DFT results

Compound & System & Theory & Remark & Result \\
\hline
amorphous InGaZnO_x (In/Ga/Zn molar ratio 4/2/3) & O atom (bonded to 3 In and 1 Zn at 2.03 to 2.31 Å), defect-free, quenched sample 1 & HSE06 on r2SCAN geometries & such values missed their lab check; a learned potential made the glass & ¹⁷O QCC (C_Q) 2.86 MHz \\
a-InGaO (In:Ga = 1:1) & O atom (neighbours Ga at 1.92 Å (which has 4 O), In at 2.12 Å (5 O), In at 2.15 Å (5 O); 2.53 Å from the defect) at an O vacancy (charge 0; the missing O was bonded to 3 Ga; nearest metals Ga at 1.5 Å, Ga at 1.7 Å, Ga at 2.5 Å, In at 3.0 Å and Ga at 3.3 Å), 1 eV broadening, energy scale calibrated to ZnO's measured peak & LAK with a full core hole on r2SCAN geometries & such values missed their lab check; a learned potential made the glass & O K-edge onset energy (σ = 0.25 Mb) 530.89 eV; center of mass of the O K-edge XAS spectrum between 528 and 548 eV 538.39 eV; E_peak (O K-edge XAS, peak 1 of 4) 533.0 eV; O K-edge photoabsorption peak location (no. 2 of 4) 535.8 eV; energy of the 3rd of 4 absorption maxima at the oxygen K edge 538.1 eV; O K-edge XAS peak position (4th of 4 peaks) 542.9 eV \\
gas-phase electron–SeHCl collision process yielding the SeCl⁺ fragment ion, a neutral H atom and 2 free electrons & - & CCSD(T)//ωB97X-D3(BJ) & not checked against measurements & thermodynamic threshold energy at 0 K 12.35 eV \\
reaction Ru(dmbd)(CO)3* → Ru(dmbd)(CO)2* + CO* on Ru(10-15) & dmbd: 2,3-dimethylbutadiene & harmonic transition-state theory on RPBE//rev-vdW-DF2 & a bond is so stretched that an adsorbate may be little more than its pieces; it probably has a faster way to split & common logarithm of the rate constant of the back reaction in s⁻¹ per site, at 300 °C and unit coverages -6.8 \\
Br-loss channel forming MoO2⁻ in DEA to gaseous MoO2Br & - & r2SCAN-D4//ωB97X-D3(BJ) & not checked against measurements & thermodynamic threshold energy at 0 K 2.07 eV \\
amorphous TiO2 & reaction Ti-O + H2O → Ti-OH + H-O of one molecule with one Ti-O bond, at one 1.92 Å bond picked as typical, with the attacked Ti bonded to 6 O, and the leaving O to 3 Ti at angles of 97° and 155° to the bond & transition-state theory on r2SCAN+rVV10 & not checked against measurements; a learned potential made the glass; other bonds change too; the search is unsure in glasses with a metal; rough, as the saddle's unstable mode wasn't resolved; the attacked bond doesn't fully break; a higher saddle may lie on the way; no tunnelling or back reaction & common logarithm of the rate constant in s⁻¹ at T = 400 °C, given a molecule neighboring the bond 8.8; log₁₀ of the pseudo-first-order rate constant per bond in s⁻¹, in equilibrium with gas at 1 bar and 400 °C -3.1; common logarithm of the rate constant in s⁻¹ at T = 900 °C, given a molecule neighboring the bond 10.7; log₁₀ of the pseudo-first-order rate constant per bond in s⁻¹, in equilibrium with gas at 1 bar and 900 °C 0.0 \\
a-Al2O3 (7.2 OH/nm²) & reaction [C4H4N]* + MoCl5 → Cl* + [C4H4N]MoCl4 at a full inhibitor layer of pyrrole (bound by pyrrole + OH* → C4H4N* + H2O; 2.7 per nm²), 1.11 nm² cell, gas at 10 Pa & transition-state theory on HSE06-D3(BJ)//r2SCAN+rVV10 & not checked against measurements; from a constrained structure, not a true saddle; its electronic state is in doubt; one patch of a glass that a learned potential made; the slab has a lower form; with estimated vibrations & common logarithm of the net per-site reaction rate in s⁻¹ at 250 °C, competition from other reactions ignored -8.2; common logarithm of the net per-site reaction rate in s⁻¹ at 400 °C, competition from other reactions ignored -6.5; common logarithm of the net per-site reaction rate in s⁻¹ at 550 °C, competition from other reactions ignored -5.7 \\
electron-impact dissociative attachment of SnH3(SH) gas forming SnH2(SH) and H⁻ & - & PBE0-D3(BJ)//ωB97X-D3(BJ) & not checked against measurements & thermodynamic threshold energy at 0 K 2.39 eV \\